DFT results

| formula | space group | system | functional | remark | result |
|---|---|---|---|---|---|
| Hdmap adsorbed on Al-terminated Ni2Al3(10-11) | - | Hdmap: 1-dimethylamino-2-propanol | detailed balance with unit sticking on r2SCAN+rVV10//rev-vdW-DF2 | the same calculation in rev-vdW-DF2 missed its lab check on binding energies | desorption rate constant at 200 °C, log10(k/s⁻¹) 3.5; desorption rate constant at 300 °C, log10(k/s⁻¹) 6.1; desorption rate constant at 400 °C, log10(k/s⁻¹) 7.9 |
| N on O's site with added F near the interface of amorphous Al2O3 on amorphous InGaZnO4 | - | 6.5 Å into the amorphous InGaZnO4 from interface 1 | TASK | one site in one model; the glass itself may hold the carrier; includes a wider rearrangement of the stack; the same calculation in HSE06 missed its lab check | Et − Ev (+2/+1), a-InGaZnO4 1.88 eV |
| GeSe2 (amorphous) | - | reaction Se-Se + HBr → Se-Br + H-Se of one molecule with one Se-Se bond, at one 2.36 Å bond picked as typical, with the attacked Se bonded to 1 Ge and 1 Se, and the leaving Se to 1 Se and 1 Ge at an angle of 101° to the bond | r2SCAN on r2SCAN+rVV10 geometries | the same calculation in r2SCAN+rVV10 missed its lab check on reaction energies; a learned potential made the glass | ΔEr with respect to the isolated gas molecule and the empty glass host (exothermic if < 0) 0.64 eV |
| vapor-phase conversion of TiI4 and Ga(CH3)3 into Ti(CH3)I3 and Ga(CH3)2I by exchange of ligands | - | - | r2SCAN-D4//ωB97X-D3(BJ) | not checked against measurements | heat of reaction ΔH at 298 K 1.1 kJ/mol |
| amorphous 2:1:2 indium-gallium-zinc oxide | - | O atom (bonded to 1 In and 3 Zn; 3.81 Å from the defect) at interstitial H (charge +1; as a hydroxyl; nearest metals In at 2.6 Å, Zn at 2.7 Å, In at 2.7 Å, Ga at 2.7 Å and In at 3.0 Å) | LAK on r2SCAN geometries | such values missed their lab check; a learned potential made the glass | ¹⁷O quadrupole coupling constant (C_Q) -1.71 MHz |
| amorphous In-Ga oxide (In:Ga = 1:2) | - | O atom (bonded to 1 In and 2 Ga; 2.83 Å from the defect) at an O vacancy holding two H (charge 0; as two H on metals; the missing O was bonded to 2 Ga; nearest metals Ga at 1.7 Å, Ga at 1.9 Å, Ga at 2.6 Å, In at 3.4 Å and In at 3.5 Å) | r²SCAN | not checked against measurements; a learned potential made the glass; includes a lasting rearrangement of the glass; with the core hole its sign may differ | O 1s BE shift (initial state only) vs. mean O BE of the defect-free film -0.05 eV; initial-state O 1s core-level binding energy shift relative to the same atom in the defect-free structure -0.06 eV |
| reaction HCOOH* → HCO* + OH* on Ru(0001) precovered with 1.3 dmbd per nm² | - | 1.59 nm² cell, dmbd: 2,3-dimethylbutadiene | optB88-vdW//rev-vdW-DF2 | not checked against measurements; an adsorbed state may be short-lived | energy of reaction with all species adsorbed separately -0.48 eV |
| Ti2CN | I41/amd | Ir migration by the vacancy mechanism, an ordered alloy, on Ti's site, paired with a vacancy of Ti | r²SCAN | this method missed its lab check; diffusion in real samples may be far faster | activation energy of diffusion with equilibrium vacancies, referenced to bulk Ti 9.39 eV |
| TaN | P-6m2 | Ga migration by the vacancy mechanism, on N's site, paired with a vacancy of N, rich limits set by the pure elements or spontaneous vacancies, ignoring other compounds | optB86b-vdW on r2SCAN geometries | the same calculation in r2SCAN missed its lab check; may not be converged with the cell's size; diffusion in real samples may be far faster | activation energy of diffusion with equilibrium vacancies, Ta-rich 5.42 eV; activation energy of diffusion with equilibrium vacancies, N-rich 8.09 eV |
| Si(100)-(2×1):F with one F per dimer Si atom | - | one impact of a neutral 50 eV Ar atom, 75° from the surface normal, b = 0.63 Å from F (1.5 Å above the top) and b = 1.83 Å from F (1.5 Å above the top), T_slab = 0 K, depth below the uppermost host atom, negative above | r2SCAN molecular dynamics | one trajectory, not a mean | projectile kinetic energy at 0.8 fs 50.01 eV; projectile kinetic energy at 5 fs 50.00 eV; projectile kinetic energy at 9.2 fs 50.00 eV; projectile kinetic energy at 13.4 fs 50.02 eV; projectile kinetic energy at 17.6 fs 50.06 eV; projectile kinetic energy at 21.7 fs 50.08 eV |
| La/Ta co-doped tetragonal Hf0.5Zr0.5O2 (P42/nmc) with 6.25% La and 6.25% Ta on the cation sites | - | polar-phase (001) in-plane lattice, ε∥ = +2%, this phase in its lowest-energy epitaxial orientation, single quasirandom Hf14Zr14La2Ta2O64 supercell | r2SCAN+rVV10 | this method missed its lab check; the tetragonal cell is distorted, and is tetragonal only on average | film energy relative to the polar orthorhombic phase (Pca2_1) film -18.6 meV per formula unit |
| wurtzite aluminum nitride | P6_3mc | Hf at the Al position complexed with S at the N position, lowest formation energy configuration for each q | r²SCAN | not checked against measurements | relaxation volume in charge state +1 with the Fermi level at the valence band maximum 20.8 Å3; V_rel (q = +1, EF = CBM) 27.5 Å3; sensitivity of the defect formation energy to biaxial tensile strain in the (001) plane, charge state +1, electron chemical potential at the VBM -382 meV/%; lowest slope of formation energy vs. tensile strain among defect orientations, uniaxial stress along [100], charge +1, Fermi level at the valence band maximum -156 meV/%; maximum strain derivative of the defect formation energy over orientations, uniaxial tension along [100], charge state +1, Fermi level at the VBM -127 meV/% |